First-principles data

Rb2TiBr2Cl4 (I4/mmm) was studied in r2SCAN+rVV10 shifted to the HSE06 gap, where its refractive index n (λ → ∞) equals 1.94, its electronic contribution to the dielectric constant equals 3.76, its refractive index at 589 nm equals 2.05, its long-wavelength birefringence equals 0.070, its double refraction for 589 nm light equals 0.105 and its Abbe no. equals 9.3.
Within r2SCAN shifted to the HSE06 gap, Rb2CuRhF6 (Fm-3m) is found to have a refractive index n (λ → ∞) of 2.44, an electronic contribution to the dielectric constant of 5.94, a refractive index at 589 nm of 4.55, a threshold energy for direct absorption of 1 per micrometer of 1.90 eV, a theoretical absorption onset relative to the band gap of 0.26 eV and a threshold energy for direct absorption of 10 per micrometer of 1.93 eV.
K3Ba2AmO6 (C2/m) was studied in r2SCAN shifted to the HSE06 gap, where its refractive index n (λ → ∞) equals 1.87, its electronic contribution to the dielectric constant equals 3.50, its refractive index at 589 nm equals 1.92, its long-wavelength birefringence equals 0.071, its double refraction for 589 nm light equals 0.086 and its threshold energy for direct absorption of 1 per micrometer equals 2.77 eV.
Within r2SCAN shifted to the HSE06 gap, Li7PuO6 (R3) is found to have a refractive index n (λ → ∞) of 1.82, an electronic contribution to the dielectric constant of 3.32, a refractive index at 589 nm of 1.86, a long-wavelength birefringence of 0.064, a double refraction for 589 nm light of 0.071 and an Abbe no. of 29.
Within r2SCAN shifted to the HSE06 gap, Rb2BrF6 (C2/m) is found to have a refractive index n (λ → ∞) of 1.77, an electronic contribution to the dielectric constant of 3.13, a refractive index at 589 nm of 1.93, a long-wavelength birefringence of 0.305, a double refraction for 589 nm light of 0.603 and a threshold energy for direct absorption of 1 per micrometer of 2.35 eV.
C8H5NO (P2_1/c) was studied in r2SCAN+rVV10 shifted to the HSE06 gap, where its refractive index n (λ → ∞) equals 1.85, its electronic contribution to the dielectric constant equals 3.42, its refractive index at 589 nm equals 1.91, its long-wavelength birefringence equals 0.591, its double refraction for 589 nm light equals 0.666 and its Abbe no. equals 17.
SnMo(PO4)2 (C2/m) was studied in r2SCAN+U shifted to the HSE06 gap, where its refractive index n (λ → ∞) equals 1.97, its electronic contribution to the dielectric constant equals 3.90, its refractive index at 589 nm equals 2.06, its long-wavelength birefringence equals 0.123, its double refraction for 589 nm light equals 0.187 and its threshold energy for direct absorption of 1 per micrometer equals 2.28 eV.
Within r2SCAN shifted to the HSE06 gap, Ba2AlUS6 (Fm-3m) is found to have a refractive index n (λ → ∞) of 2.59, an electronic contribution to the dielectric constant of 6.71, a refractive index at 589 nm of 3.01, a threshold energy for direct absorption of 1 per micrometer of 2.11 eV, a theoretical absorption onset relative to the band gap of 0.50 eV and a threshold energy for direct absorption of 10 per micrometer of 2.44 eV.
Within r2SCAN+U shifted to the HSE06 gap, Ba4MnTaO8 (Cmmm) is found to have a refractive index n (λ → ∞) of 2.02, an electronic contribution to the dielectric constant of 4.09, a refractive index at 589 nm of 2.08, a long-wavelength birefringence of 0.070, a double refraction for 589 nm light of 0.071 and an Abbe no. of 23.
RbSrI2Cl (P4/mmm) was studied in r2SCAN shifted to the HSE06 gap with spin–orbit coupling, where its refractive index n (λ → ∞) equals 1.72, its electronic contribution to the dielectric constant equals 2.95, its refractive index at 589 nm equals 1.76, its long-wavelength birefringence equals 0.043, its double refraction for 589 nm light equals 0.051 and its Abbe no. equals 26.
alluaudite-type NaCo3(HAsO4)2(AsO4) was studied in r2SCAN+U shifted to the HSE06 gap, where its refractive index n (λ → ∞) equals 1.80, its electronic contribution to the dielectric constant equals 3.23, its refractive index at 589 nm equals 1.83, its long-wavelength birefringence equals 0.050, its double refraction for 589 nm light equals 0.052 and its Abbe no. equals 40.
Within r2SCAN+rVV10 shifted to the HSE06 gap, Ag4TiSe4 (I-42m) is found to have a refractive index n (λ → ∞) of 2.76, an electronic contribution to the dielectric constant of 7.59, a refractive index at 589 nm of 3.20, a long-wavelength birefringence of 0.044, a double refraction for 589 nm light of 0.012 and a threshold energy for direct absorption of 1 per micrometer of 2.43 eV.
NaY(SeO3)2 (Pna21) was studied in r2SCAN shifted to the HSE06 gap, where its refractive index n (λ → ∞) equals 1.81, its electronic contribution to the dielectric constant equals 3.28, its refractive index at 589 nm equals 1.84, its long-wavelength birefringence equals 0.114, its double refraction for 589 nm light equals 0.122 and its Abbe no. equals 39.
Er2H2IBr3 (P3m1) was studied in r2SCAN+rVV10 shifted to the HSE06 gap, where its refractive index n (λ → ∞) equals 2.16, its electronic contribution to the dielectric constant equals 4.66, its refractive index at 589 nm equals 2.23, its long-wavelength birefringence equals 0.059, its double refraction for 589 nm light equals 0.073 and its Abbe no. equals 22.
Within r2SCAN shifted to the HSE06 gap, LiLaPdSn (F-43m) is found to have a refractive index n (λ → ∞) of 4.87, an electronic contribution to the dielectric constant of 23.7, a refractive index at 589 nm of 3.43, a threshold energy for direct absorption of 1 per micrometer of 0.92 eV, a theoretical absorption onset relative to the band gap of 0.55 eV and a threshold energy for direct absorption of 10 per micrometer of 0.95 eV.
RbKHg2Br6 (R3) was studied in r2SCAN+rVV10 shifted to the HSE06 gap, where its refractive index n (λ → ∞) equals 2.20, its electronic contribution to the dielectric constant equals 4.85, its refractive index at 589 nm equals 2.53, its long-wavelength birefringence equals 0.009, its double refraction for 589 nm light equals 0.211 and its threshold energy for direct absorption of 1 per micrometer equals 1.63 eV.